{"formula": "amorphous oxide of In and Zn in the atomic ratio 1:5", "case": "Zn atom (bonded to 5 O; to 4 O without the defect; 2.58 Å from the defect) at interstitial H (charge +1; as a hydroxyl; nearest metals Zn at 2.4 Å, Zn at 2.5 Å, Zn at 2.5 Å, Zn at 2.6 Å and Zn at 2.6 Å)", "xc": "DFT (r2SCAN)", "remark": "such values missed their lab check; a learned potential made the glass; includes a lasting rearrangement of the glass", "C_Q(⁶⁷Zn) [MHz]": -13.6, "quadrupolar asymmetry": 0.55}
{"formula": "H-containing As vacancy near the interface of Al2O3 on an Ga-terminated GaAs(001) surface", "case": "1.7 Å into the GaAs from interface 1, its upper cation-terminated (001) face against Al2O3", "xc": "DFT (r2SCAN)", "remark": "one site in one model; the passivant doesn't stay bonded at the defect; its depth differs with its charge; this method missed its lab check", "d(O-H), q = 0 [angstrom]": 1.010, "harmonic wavenumber of the O-H stretching vibration for charge state 0 [cm⁻¹]": 2839, "harmonic ν̃(O–D) for defect charge 0 [cm⁻¹]": 2067, "anharmonic stretch wavenumber of the O-D bond, charge 0 [cm⁻¹]": 1806}
{"formula": "amorphous oxide of In and Zn in the atomic ratio 2:1", "case": "Zn atom (bonded to 4 O; 2.73 Å from the defect) at interstitial H (charge -1; as H on metal; nearest metals Zn at 1.6 Å, Zn at 2.2 Å, Zn at 2.7 Å, In at 2.8 Å and Zn at 3.0 Å)", "xc": "DFT (r2SCAN)", "remark": "such values missed their lab check; a learned potential made the glass; usually not the lowest form at this charge; includes a lasting rearrangement of the glass", "C_Q(⁶⁷Zn) [MHz]": 21.7, "quadrupolar asymmetry": 0.48}
{"formula": "orthorhombic (Pca2_1) Hf0.5Zr0.5O2(001) ferroelectric capacitor with Mo(110) electrodes at zero bias", "case": "8 cation planes thick, ordered alloy, bcc Mo strained to fit the film, abrupt single-domain model, polarization counted from cubic fluorite, with 1/2 O added and 1/2 H added for each outermost cation at its top interface, polarized toward the top interface", "xc": "RPBE on r²SCAN+rVV10 geometries", "remark": "not checked against measurements", "change in electron barrier height at the top interface relative to the stoichiometric interface [eV]": 0.04}
{"formula": "aqueous cleavage of the Si-Si bond of SiH(OSiH3)2-SiH3 (a cluster model of silicon's native oxide) by water (helped by H3PO4)", "case": "3 additional explicit water molecules, 1 M etchant, associative mechanism", "xc": "r²SCAN-D4/SMD//B3LYP-D4", "remark": "this method missed its lab check", "ΔG‡ at 25 °C (maximum rise in G from the reactants or any prior minimum) [kJ/mol]": 105.2, "log10 of the Eyring rate constant per bond (s⁻¹) at 25 °C and 1 M etchant": -5.6}
{"formula": "interstitial Sr in a-Si:H with 10 at.% H", "case": "in charge state +2, mean value across supercells", "xc": "DFT (r2SCAN)", "remark": "a learned potential made the glass", "total spin magnetic moment at the initial NEB endpoint [μ_B]": 0.0, "nearest-neighbour distance of Sr in the initial state of migration [angstrom]": 2.44, "distortion energy of the amorphous matrix in the initial state of migration [eV]": -0.16}
{"formula": "the reaction MoO2Cl2* → MoOCl2* + O* on Mo(110) precovered with 14.3 Al per nm²", "case": "1.12 nm² cell", "xc": "r²SCAN+rVV10//rev-vdW-DF2", "remark": "the same calculation in rev-vdW-DF2 missed its lab check on clean surfaces' barriers", "E_a,app (from the gas-phase reactant) [eV]": -3.68, "transition-state energy relative to that on the clean surface, both referenced to the gas phase [eV]": 1.53}
{"formula": "amorphous oxide of In and Zn in the atomic ratio 5:1", "case": "Zn atom (bonded to 4 O; 2.57 Å from the defect) at interstitial H (charge -1; as a hydroxyl; nearest metals Zn at 2.5 Å, Zn at 2.6 Å, In at 2.7 Å, In at 2.7 Å and In at 2.8 Å)", "xc": "DFT (r2SCAN)", "remark": "such values missed their lab check; a learned potential made the glass; it may ionize in a larger cell; metals trap two of the electrons, and in HSE06 such forms are almost never as stable as charge +1", "C_Q(⁶⁷Zn) [MHz]": 18.9, "quadrupolar asymmetry": 0.35}
{"formula": "ZnGaInO4", "sg": "P2/m, no. 10", "case": "Li(Zn)–Hf(In) complex, Ga and Zn ordered in rows, charge +1, spin 1/2, on the In site with 6 O at a mean 2.19 Å, about C1 symmetry, nucleus: O with 2 Ga at 1.97 Å and 1 Li at 2.14 Å, with the most spin", "xc": "r²SCAN on HSE06 geometries", "¹⁷O quadrupole coupling constant [MHz]": -8.32, "∫(ρ↑ − ρ↓) dV over the atom's Voronoi cell [electrons]": 0.625}
{"formula": "the reaction Si3H8* → SiH3SiH2SiH2* + H* on Si-terminated tetragonal MoSi2(112) precovered with 6.5 Br per nm²", "case": "1.24 nm² cell", "xc": "r²SCAN+rVV10//rev-vdW-DF2", "remark": "the same calculation in rev-vdW-DF2 missed its lab check on clean surfaces' barriers; the surface itself rearranges; the layer has a lower arrangement that the search missed; the layer rearranges into a higher form than its reference, and a lower one may exist", "activation energy from the adsorbed reactant [eV]": 1.07}
{"formula": "ordered Hf0.5Zr0.5O2", "sg": "Pc, no. 7", "case": "Ta(Hf)–Al(Hf) complex, polar orthorhombic phase, Hf and Zr in alternate (001) planes, charge +1, spin 1/2, about C1 symmetry, nucleus: O with 2 Hf at 2.02 to 2.22 Å and 1 Zr at 2.15 Å, 2.68 Å from the atom with the most spin", "xc": "r²SCAN on HSE06 geometries", "remark": "in a test radical the isotropic part was over 25% off the all-electron value", "¹⁷O Fermi contact term [MHz]": -14.5, "electron–nuclear dipolar coupling constant T for ¹⁷O (A∥ = A_iso + 2T) [MHz]": -11.6}
{"formula": "polar orthorhombic HfO2", "sg": "Pca21, no. 29", "case": "Ti(Hf)–F(O) complex, charge -1, spin 1, on the O site with 3 Hf at a mean 2.10 Å, about C1 symmetry, nucleus: Ti with 6 O at 2.16 to 2.39 Å and 1 F at 2.20 Å, part of the defect and with the most spin", "xc": "hybrid DFT (HSE06)", "remark": "transition-metal guests' couplings missed their lab check; much of the isotropic part may be the PAW potential's error; the electron may be partly the host's own; the orbital term is left out, and may be large", "⁴⁷Ti isotropic hyperfine coupling constant [MHz]": 43.3}
{"formula": "theta-Al2O3", "sg": "C2/m", "case": "N on O's site next to interstitial H, charge +1, spin 1/2, on the O site with 3 Al at a mean 1.79 Å, about C1 symmetry, nucleus: O with 3 Al at 1.75 to 1.89 Å, 2.6 Å from the atom with the most spin", "xc": "DD-PBE0 on HSE06 geometries", "remark": "this charge is never the stable one", "¹⁷O Fermi contact term [MHz]": -23.0, "electron–nuclear dipolar coupling constant T for ¹⁷O (A∥ = A_iso + 2T) [MHz]": -8.94, "¹⁷O quadrupole coupling constant [MHz]": 3.28, "∫(ρ↑ − ρ↓) dV over the atom's Voronoi cell [electrons]": 0.050}
{"formula": "(Sr, Mo)-codoped t-HfO2 (P42/nmc) with dopants on 6.25% and 6.25% of cation sites, respectively", "case": "σ = 0, single SQS configuration, Hf28Sr2Mo2O64", "xc": "r²SCAN+rVV10", "remark": "the tetragonal cell is distorted, and is tetragonal only on average", "density (ρ) [g/cm3]": 9.822, "effective polar phonon wavenumber [cm⁻¹]": 247}
{"formula": "TaCl* → Ta* + Cl* on Al-terminated Al3Ta(110) with 2.9 I/nm² precoverage", "case": "A = 1.4 nm²", "xc": "rev-vdW-DF2", "remark": "this method puts whole depositions too far uphill; an adsorbed state may be short-lived", "ΔE of reaction with adsorbates at infinite separation [eV]": 0.14}
{"formula": "SiMe3Cl adsorbed on hydroxylated monoclinic ZrO2(-111), with 2.3 terminal OH, 2.3 bridging OH and 2.3 H2O per nm²", "case": "coverage 0.75 per nm², reacted: split into SiC3H9 (on O) and Cl (on Zr), 1 Si-Cl bond opened", "xc": "ωB97M-V//r²SCAN+rVV10", "remark": "not checked against measurements; other products may be lower", "ΔE_ads, reactive, from the gas phase (exothermic < 0) [eV]": -1.62}
{"formula": "bixbyite Sc2O3", "case": "F(O), total magnetization (μB): 0 for q = +1, 1 for q = 0", "xc": "HISS", "remark": "such values missed their lab check", "vertical photoionisation energy for electron release from charge state 0 [eV]": 2.08, "classical (Franck-Condon) emission energy for radiative hole capture at charge 0 [eV]": 4.57}
{"formula": "organosilicate glass (SiCOH) with one methyl group to three Si (modelled as Si30C10O55H30)", "case": "reaction Si-O + CH3OH → Si-OCH3 + H-O of one molecule with one Si-O bond, at one 1.63 Å bond picked for a low transition state, with the attacked Si bonded to 4 O, and the leaving O to 2 Si at an angle of 126° to the bond, with the molecule beside it, before it reacts", "xc": "r²SCAN+rVV10", "remark": "the glass is a bond-switching model", "interatomic distance from the attacked Si center to the leaving-group O [angstrom]": 1.63, "Si–O distance (attacked atom to the molecule's O) [angstrom]": 5.62, "separation between the incoming molecule's O and the transferred H [angstrom]": 0.97, "interatomic distance between the departing O and the migrating H [angstrom]": 5.92}
{"formula": "VN", "sg": "P-6m2, no. 187", "case": "interstitial Re diffusion", "xc": "DFT (r2SCAN)", "remark": "not checked against measurements; a lower path may be missing", "barrier to long-range 3D migration [eV]": 2.36, "transition-state solution energy of Re, highest saddle, vs. elemental bulk Re [eV]": 14.09}
{"formula": "amorphous In-Ga-Zn oxide (In:Ga:Zn = 1:4:1)", "case": "O atom (neighbours Ga at 1.84 Å (which has 4 O), Ga at 1.84 Å (3 O), Ga at 1.95 Å (6 O); 2.94 Å from the defect) at an O vacancy with one H 3.7 Å away (charge 0; as H on metal; the missing O was bonded to 3 Ga; the metals nearest to the vacant site are Ga at 1.5 Å, Zn at 2.1 Å, Ga at 2.6 Å, Ga at 3.1 Å and In at 4.0 Å)", "xc": "HSE06 on r²SCAN geometries", "remark": "a learned potential made the glass; this form is never the stable one in HSE06", "spin-up minus spin-down s-electron count in the atomic PAW sphere [electrons]": 0.006, "spin-up minus spin-down p occupancy of the atom's PAW sphere [electrons]": 0.068}
{"formula": "initially clean (100) surface of MgO after 5.7 O per nm² have each been replaced by 2 Cl", "case": "cell area 1.41 nm²", "xc": "r²SCAN+rVV10", "remark": "a rebuilt layer, which a real surface needn't reach", "number of cleaved back bonds in the supercell": 6}
{"formula": "the reaction Si2Cl6* → SiCl2SiCl3* + Cl* on Si-terminated NbSi2(10-12) precovered with 5.2 I per nm²", "case": "1.53 nm² cell", "xc": "harmonic transition-state theory on RPBE//rev-vdW-DF2", "remark": "DFT didn't follow the whole path; may be too fast, as any rise to the separated fragments isn't counted", "common logarithm of the reaction probability per surface collision from the gas phase at 300 °C, layer blocking not included": -26.9}
{"formula": "gaseous Se(OH)(OMe)", "case": "name: hydroxo(methoxo)selenium", "xc": "binary-encounter-Bethe (BEB) theory on G0W0 levels//ωB97X-D3(BJ)", "remark": "not checked against measurements", "electron-impact ionization rate constant (Maxwellian EEDF, T_e = 2 eV) [m³/s]": 3.5e-16, "electron-impact ionization rate constant (Maxwellian EEDF, T_e = 3 eV) [m³/s]": 2.5e-15, "electron-impact ionization rate constant (Maxwellian EEDF, T_e = 5 eV) [m³/s]": 1.5e-14, "electron-impact ionization rate constant (Maxwellian EEDF, T_e = 10 eV) [m³/s]": 7.5e-14}
{"formula": "the reaction BH3* + Cl* → BH2* + HCl* on W(110)", "xc": "RPBE//rev-vdW-DF2", "activation barrier from reactants adsorbed at infinite separation [eV]": 2.10}
{"formula": "wurtzite GaN", "sg": "P63mc", "case": "As on N's site next to Cd on Ga's site, charge 0, spin 1/2, about Cs symmetry, nucleus: Ga with 4 N at 1.93 to 1.95 Å, 4.93 Å from the atom with the most spin, mean of 2 alike", "xc": "PBEsol on HSE06 geometries", "remark": "the isotropic part lacks core polarization", "⁶⁹Ga isotropic hyperfine coupling [MHz]": 19.2, "⁶⁹Ga anisotropic hyperfine parameter b (A∥ = a + 2b) [MHz]": 2.62}
{"formula": "BN", "sg": "F-43m, no. 216", "case": "Va(N)–Be(B) complex, charge +1, spin 1/2, about C3v symmetry, nucleus: B with 3 N at 1.49 Å, with the most spin, mean of 3 alike", "xc": "r²SCAN on HSE06 geometries", "¹¹B nuclear quadrupole coupling eQV_zz/h [MHz]": 3.38, "∫(ρ↑ − ρ↓) dV over the atom's Voronoi cell [electrons]": 0.196}
{"formula": "Ta", "sg": "Im-3m", "case": "randomly placed Mo atoms on Ta sites, 3.0 per 100 lattice sites, atoms at rest, averaged over directions", "xc": "PBEsol + Kubo-Greenwood", "remark": "spin-orbit coupling, which is left out, would probably raise it", "ρ_res [μΩ-cm]": 2.6, "ratio of residual resistivity ρ_0 to defect content [μΩ cm per % of sites]": 0.87}
{"formula": "reaction Si(OH)2F-OH + H2O (Si–O cleavage, aq)", "case": "associative pathway in pure water, 3 extra explicit H2O", "xc": "DLPNO-CCSD(T)/CBS//B3LYP-D4 plus ωB97M-V/SMD solvation", "remark": "this method missed its lab check", "ΔG‡ at 25 °C (maximum rise in G from the reactants or any prior minimum) [kJ/mol]": 70.7, "per-bond log10 TST rate (rate in s⁻¹) in water alone at T = 25 °C": 0.4}
{"formula": "fluorinated (111) facet of bixbyite Y2O3 carrying 3.1 F per square nanometre", "case": "ligand transfer F* + SiHCl(CH3)2 → Cl* + SiHF(CH3)2, which hands Cl to a top Y atom (originally bonded to 3 O and 3 F), cell area 1.94 nm²", "xc": "r²SCAN+rVV10", "remark": "not checked against measurements", "overall reaction energy, separated reactants to separated products [eV]": -0.40, "ΔE from separated reactants to adsorbed products, prior to desorption [eV]": -1.21, "product desorption energy [eV]": 0.82}
{"formula": "Si(100)-(2×1), with one OH and one H on each dimer, and every OH on the same side of the row", "case": "etch step (*Si)2(*SiH)Si(OH) + HF(g) + HF(g) → (*Si)2SiF(OH) + *SiH2 + HF(g) (HF breaking the Si-Si dimer bond, with a second HF as the proton's relay), 1.18 nm² cell", "xc": "RPBE//r²SCAN+rVV10", "remark": "r2SCAN+rVV10 missed its lab check on barriers; a higher saddle may lie on the way; the surface is metastable, as it has a lower form", "barrier height measured from the adsorbed state [eV]": 1.82, "transition state energy with respect to the separated reactants [eV]": 1.05, "E_a,rev (from the adsorbed products) [eV]": 2.09}
{"formula": "amorphous In-Ga-Zn-O (In:Ga:Zn = 2:1:3)", "case": "O atom (bonded to 3 In and 1 Zn; 3.27 Å from the defect) at interstitial H (charge -1; as a hydroxyl; nearest metals Zn at 2.6 Å, Zn at 2.6 Å, In at 2.6 Å, In at 2.8 Å and In at 2.8 Å)", "xc": "DFT (r2SCAN)", "remark": "not checked against measurements; a learned potential made the glass; it may ionize in a larger cell; metals trap two of the electrons, and in HSE06 such forms are almost never as stable as charge +1; includes a lasting rearrangement of the glass; without the cell's charged background, about 0.2 eV higher per unit of positive charge; with the core hole its sign may differ", "O 1s XPS binding energy shift (initial-state approximation) referenced to the mean of all O sites in the defect-free film [eV]": 0.18, "ΔE_B(O 1s, initial state) with respect to the same site in the defect-free cell [eV]": 0.12}
{"formula": "gaseous SiCl(NMe2)2", "case": "name: chlorobis(dimethylamido)silicon", "xc": "binary-encounter-Bethe (BEB) theory on G0W0 levels//ωB97X-D3(BJ)", "remark": "not checked against measurements", "total electron impact ionisation cross-section at 50 eV [Å²]": 22.9, "total electron impact ionisation cross-section at 70 eV [Å²]": 23.9, "total electron impact ionisation cross-section at 100 eV [Å²]": 23.1, "total electron impact ionisation cross-section at 200 eV [Å²]": 18.0, "total electron impact ionisation cross-section at 500 eV [Å²]": 10.4, "total electron impact ionisation cross-section at 1000 eV [Å²]": 6.27}